With r2SCAN+rVV10, we obtain for a shorted capacitor of wurtzite Zn0.67Mg0.33O (0001) between Ru(0001) electrodes (8 cation planes thick, ordered alloy with zigzag chains of the rarer cation, hcp Ru strained to fit the film, abrupt single-domain model) (remark: the same calculation in HSE06 missed its lab check; a band edge is near the Fermi level in r2SCAN+rVV10, so carriers may spill into the film) a Schottky barrier for electrons ΦBn (P away from the contact) of -0.27 eV, an n-type Schottky barrier with polarisation pointing towards the interface of 0.78 eV, a p-type Schottky barrier with polarisation pointing away from the interface of 2.40 eV and a hole injection barrier at the electrode to which the polarization points of 1.34 eV.
Calculations on B on Al's site next to Zr on Al's site in wurtzite AlN (P63mc) (charge 0, spin 1/2, about C1 symmetry, nucleus: Al with 4 N at 1.87 to 1.94 Å, 2.89 Å from the atom with the most spin) with PBEsol on HSE06 geometries yield a ²⁷Al CQ of -4.39 MHz and a net spin within the atom's Voronoi cell of 0.061 electrons.
Calculations on an O atom (in C8H23OSb2Si2; bonded to C and Sb; accepting an H bond from O) of the adsorbed product of the step O-Sb(OEt)2* + Sb(SiMe3)3 → O-Sb(OEt)(Sb(SiMe3)2)* + SiMe3(OEt) (earlier: Sb(OEt)3 binds at O-H and loses OEt as EtOH) on α-cristobalite SiO2(101) with 4.9 single silanols per nm² (coverage 0.61 per nm²) with PBEsol ΔSCF on r2SCAN+rVV10 geometries (remark: its lab check passed, but had no case like this; the product may have lower forms; less sure, as electrons probably drifted into a level that the hole pulls down) yield an EB(O 1s) (adsorbate-free surface E_vac = 0, calibrated to one experimental line) of 537.25 eV and an O 1s BE shift from the substrate signal of -0.69 eV.
Calculations on an In atom (bonded to 5 O; 3.28 Å from the defect) at an O vacancy holding two H (charge +2; as one H on metal and a hydroxyl; the missing O was bonded to 2 Ga; nearest metals Ga at 1.8 Å, Ga at 2.0 Å, Ga at 2.7 Å, In at 3.3 Å and In at 3.5 Å) in amorphous InGaO_x (In/Ga = 1/2) with r2SCAN meta-GGA (remark: not checked against measurements; a learned potential made the glass; without the cell's charged background, about 0.2 eV higher per unit of positive charge; with the core hole its sign may differ) yield an In 1s binding energy shift in the initial-state approximation, relative to the In mean in the pristine film of 0.37 eV and an In 1s binding energy shift without final-state effects, relative to the same atom in the absence of the defect of -0.04 eV.
Calculations on SiHCl3(ads) → SiHCl2(ads) + Cl(ads) on Si-terminated TaSi2(10-12), CH3O-precovered at 7.9 nm⁻² (1.53 nm² cell) with optB88-vdW//rev-vdW-DF2 (remark: the same calculation in rev-vdW-DF2 missed its lab check on clean surfaces' barriers; the layer has a lower arrangement that the search missed; the surface itself rearranges; counts from the reactant's rearranged layer; the top may be too high, as its layer is in a higher form than the reactant's; the search may have missed a lower arrangement of the layer; may include a further rebuilding of the surface; the barrier may be too low, as DFT didn't follow the whole path) yield an ETS relative to the gas-phase reactant of 0.20 eV.
With ωB97M-V//ωB97X-D3(BJ), we obtain for the gas-phase formation of BI(CH3)2 and CH4 from B(CH3)3 and HI by protonolysis (remark: this method missed its lab check on activation energies) a H(TS) − H(separated reactants) at 298 K on the singlet (S = 0) surface of 71.7 kJ/mol.
With r2SCAN+rVV10, we obtain for Al–Ti co-doped polar o-phase Hf0.5Zr0.5O2 (Pca2_1) with Al on 6.25% and Ti on 3.12% of cation sites, compensated by vacancies on 1.56% of O sites (stress-free, one quasi-random Zr15Hf14Al2TiO63 cell, lowest unconstrained path found for polarization reversal in 32 formula units) a transition-state cell volume normalised by the number of cation sites of 33.28 Å^3 and a calculated VBM–CBM gap (at the transition state) of 3.64 eV.
Calculations on vacancy-assisted Rh migration in IrO2 (P4_2/mnm) (on Ir's site, paired with a vacancy of Ir) with r2SCAN meta-GGA (remark: not checked against measurements; activation energies built on it missed their lab check) yield an Em along [1-10] of 4.59 eV, an upper bound on the migration barrier within the (001) plane of 4.87 eV, an upper-bound activation energy for migration in three dimensions of 5.00 eV and a peak energy of the highest impurity–vacancy exchange step, measured from the most strongly bound impurity–vacancy pair of 4.31 eV.
Calculations on atomic Cl on Al3Ta(110), Al termination, precovered by 8.6 Cl per nm² (1.4 nm² cell) with rev-vdW-DF2 (remark: the surface itself rearranges; an adsorbed state may be short-lived; the layer has a lower arrangement that the search missed; may include a further rebuilding of the surface) yield a net adsorbate charge (Bader partitioning of the electron density) of -0.79 e, a ΔΦ (after minus before adsorption) of -0.09 eV and a highest adsorbate normal-mode frequency (harmonic approximation) of 292 cm⁻¹.
With DD-PBE0 on HSE06 geometries, we obtain for C on O's site next to Ge on Al's site in α-Al2O3 (R-3c) (charge 0, spin 1/2, about C1 symmetry) an integrated spin density summed over all Al sites of 0.08 electrons, an integrated spin density summed over all C sites of 0.75 electrons, an integrated spin density summed over all Ge sites of 0.01 electrons and an integrated spin density summed over all O sites of 0.16 electrons.
Calculations on Y on Zr's site next to a vacancy of O in HfZrO4 (Pc) (polar orthorhombic phase, Hf and Zr in alternate (001) planes, charge +2, spin 1/2, on the O site with 1 Hf and 2 Zr at a mean 2.11 Å, about C1 symmetry, nucleus: O with 2 Hf at 2.06 to 2.34 Å, 1 Zr at 2.18 Å and 1 O at 2.30 Å, 2.3 Å from the atom with the most spin) with r2SCAN on HSE06 geometries (remark: in a test radical the isotropic part was over 25% off the all-electron value) yield a ¹⁷O isotropic hyperfine coupling constant of -61.6 MHz and a ¹⁷O anisotropic HFCC A_aniso (A∥ = A_iso + 2A_aniso) of -60.0 MHz.
With HSE06 hybrid DFT, we obtain for a Ce_In center in ordered In0.125Al0.875N (Cm) (an ordered alloy) (remark: not checked against measurements) a PL FWHM (300 K, hole capture, initial charge 0) of 0.61 eV.
With PBEsol + Kubo-Greenwood, we obtain for amorphous Ni72Al18N10 (melt-quenched, begun with parallel moments, atoms at rest) (remark: this method missed its lab check on glasses; a learned potential made the glass) a single-channel residual resistivity for spin along the starting moments of 250 uOhm cm and a channel-resolved ρ0, spin antiparallel to the initial moments of 250 uOhm cm.
With binary-encounter-Bethe (BEB) theory on G0W0 levels//ωB97X-D3(BJ), we obtain for gaseous Zr(O)H2 (name: dihydridooxozirconium) (remark: not checked against measurements) a maximum total electron-impact ionization cross section of 7.77 Å² and a peak position of the electron-impact ionization cross section of 71 eV.
Calculations on a surface N atom (bonded to H and 2 Si, and to W of the adsorbate; 0.7 Å below the adsorbate-free surface's top heavy atom) beside intact adsorbed WF6 on amorphous Si3N4 terminated with 4.3 F and 4.3 NH per nm² (coverage 0.86 per nm²) with PBEsol ΔSCF on r2SCAN+rVV10 geometries (remark: its lab check passed, but had no case like this; one small patch, and a learned potential made the glass; the surface is metastable, as it has a lower form; at best metastable, as a reacted form is lower) yield an EB(N 1s) (adsorbate-free surface E_vac = 0, calibrated to one experimental line) of 403.75 eV and a N 1s BE shift from the substrate signal of 0.82 eV.
With r2SCAN meta-GGA, we obtain for one extra Ir atom in a BPSG network with three B and two P to every 14 Si (charge 0, mean over cells) (remark: the glass is a bond-switching model) an Ir Bader charge, initial configuration of migration of 0.20 e, a net spin moment at the initial site of the migration path of 1 Bohr magnetons, a NN distance of Ir (initial state, IS, of the migration path) of 1.93 Å and an E_strain of the glass (initial state of migration) of 5.53 eV.
Calculations on interstitial H near the GeO2/Ge(110) interface (5.6 Å into the amorphous GeO2 from interface 2, bonded to 1 O at charge +1, bonded to 1 O at charge -1) with r2SCAN meta-GGA (remark: one site in one model; shallow levels aren't counted) yield a stable charge state throughout the Ge band gap of 1 e.
Calculations on an In atom (bonded to 6 O; 3.21 Å from the defect) at an O vacancy holding two H (charge 0; as two H on metals; the missing O was bonded to 2 In and 1 Ga; nearest metals Ga at 2.0 Å, In at 2.0 Å, In at 2.2 Å, Ga at 3.2 Å and Ga at 3.4 Å) in a-In–Ga–Zn–O with cation ratio In:Ga:Zn = 3:2:1 with LAK on r2SCAN geometries (remark: such values missed their lab check, which had only other elements; a learned potential made the glass) yield a ¹¹⁵In NQCC (C_Q) of -231 MHz.
Calculations on diffusion of the pair of substitutional S and a vacancy on Rh sites along the Σ5 (310)[001] symmetric tilt grain boundary in CsCl-type RhAl with RPBE (remark: not checked against measurements) yield a segregation energy of the defect from the RhAl lattice interior (negative = trapped at the boundary) of -2.14 eV.
Calculations on aqueous [Ni(C3H4N2)2(OH)(H2O)3]⁺ (octahedral, triplet, ligand bound by 2 ring N, protonated at ring N ×2; ligand, in any protonation state: imidazole) with ωB97M-V/SMD//B3LYP-D4 with 12 explicit outer waters yield a summed IAO partial charge of the outer waters of 0.10 e.
With r2SCAN + Landauer transport, we obtain for P at the Σ9 (114)[1-10] symmetric tilt grain boundary in bcc W (interstitial, 2.35 solute atoms per nm²) (remark: this method missed its lab check on pure metals' clean boundaries; the functionals differ widely on the added resistance; may not be converged) a ΔRA relative to the clean boundary of 0.34 fΩ m², an ASR (area-specific resistance) of 1.66 fΩ m², an average electron reflection coefficient of 59.1 % and an areal Landauer conductance of 0.3558 ×10¹⁵ S/m².
Calculations on the ligand transfer O* + POCl3 → O-POCl2* + Cl*, which hands Cl to a top Zn atom (originally bonded to 3 O) on clean (10-10)-oriented slab of wurtzite ZnO (1.34 nm² cell) with r2SCAN+rVV10 yield a qTS(Zn) of the reacting atom (Bader) of 1.26 e, a qTS(O) of the reacting atom (Bader) of -1.23 e, a qTS(P) of the reacting atom (Bader) of 3.09 e and a qTS(Cl) of the reacting atom (Bader) of -0.56 e.
With PBEsol on HSE06 geometries, we obtain for Te on O's site in monoclinic HfO2 (P21/c) (charge -1, spin 1/2, on the O site with 3 Hf at a mean 2.08 Å, about C1 symmetry, nucleus: Hf with 7 O at 2.05 to 2.28 Å, 5.45 Å from the atom with the most spin) a net spin within the atom's Voronoi cell of 0.007 electrons.
With harmonic transition-state theory on rev-vdW-DF2, we obtain for the reaction Ru(C2H5)Cp(CO)2* → Ru(C2H4)Cp(CO)2* + H* on Ru(10-15) precovered with 8.9 O per nm² (1.69 nm² cell) (remark: this method missed its lab check on clean surfaces' barriers; the layer has a lower arrangement that the search missed; the layer rearranges into a higher form than its reference, and a lower one may exist; the search may have missed a lower arrangement of the layer; may be too fast, as any rise to the separated fragments isn't counted; further bonds break past the saddle) a decadic logarithm of the reactive sticking coefficient at 300 °C in the absence of blocking by the layer of -1.4.